Simulation summary

[r²SCAN+rVV10 with HSE06 band edges] AlO₂H(100) [Pnma]/CaAl₄O₇(100) [C2/c] interface: valence band step from CaAl₄O₇ to AlO₂H = -0.484 eV, conduction band step from CaAl₄O₇ to AlO₂H = 1.49 eV
[r²SCAN+rVV10 with HSE06 band edges] monolayer WSi2N4 on Mg(0001) (remark: this method failed a lab check: a barrier's change between two contacts, against spectra): n-type Schottky barrier = 0.737 eV, p-type Schottky barrier = 1.96 eV
[r²SCAN+rVV10] F-43m CdTe(110) on Fm-3m Na2Se(110): work of separation per unit area = 0.756 J/m2, minimum distance across the interface d_min = 2.72 Å, interface dipole potential = 1.38 eV
[r²SCAN] HfTa₃Ni₂ [P6/mmm]: volume per atom = 17.6 Å3/atom
[r²SCAN+rVV10 with HSE06 band edges] PtSi(100) [Pnma] deposited on MgO(100) [Fm3̄m], coincidence cell 2 (remark: this method failed a lab check: a barrier's change between two metals on one substrate): n-type Schottky barrier = 3.12 eV, p-type Schottky barrier = 3.58 eV
[r²SCAN+rVV10] Im-3m Mo(110) on P42/mnm ZnSb2O6(100): minimum distance across the interface d_min = 1.98 Å, interface dipole potential = -1.34 eV
[r²SCAN+rVV10 with HSE06 band edges] KCl(100) [Fm3̄m]/Na₂S(110) [Fm3̄m] interface: valence band step from Na₂S to KCl = -2.43 eV, conduction band step from Na₂S to KCl = 0.577 eV
[r²SCAN+rVV10 with HSE06 band edges] CaF₂(110) [Fm3̄m]/YTaO₄(001) [P2/c] interface, coincidence cell 2: valence band step from YTaO₄ to CaF₂ = -2.71 eV, conduction band step from YTaO₄ to CaF₂ = 1.15 eV
[a dielectric-dependent hybrid with spin–orbit coupling] PbTiO₃/NaTa₀.₂₅Sb₀.₇₅O₃ interface, (001) orientation, at the in-plane lattice constant of GdScO₃: valence band step from NaTa₀.₂₅Sb₀.₇₅O₃ to PbTiO₃ = 1.68 eV, computed bandgap of PbTiO₃ = 2.42 eV, computed bandgap of NaTa₀.₂₅Sb₀.₇₅O₃ = 3.91 eV
[r²SCAN+rVV10] Ti₃P [Cmcm], partner: sapphire(0001): r2SCAN+rVV10 work of adhesion W_ad with α-Al₂O₃(0001) = 2.18 J/m2, r2SCAN+rVV10 ratio of work of adhesion on sapphire(0001) to work of cohesion = 0.43
[r²SCAN+rVV10 with HSE06 band edges] C(0001) [P6₃/mmc] deposited on SnO₂(110) [P4₂/mnm], coincidence cell 2 (remark: this method failed a lab check: a barrier's change between two metals on one substrate): n-type Schottky barrier = -0.155 eV, p-type Schottky barrier = 3.01 eV
[r²SCAN+rVV10 with HSE06 band edges] LiCl(100) [Fm3̄m]/Ba₂OTe(001) [P4/nmm] interface, coincidence cell 2: valence band step from Ba₂OTe to LiCl = -3.38 eV, conduction band step from Ba₂OTe to LiCl = 2.09 eV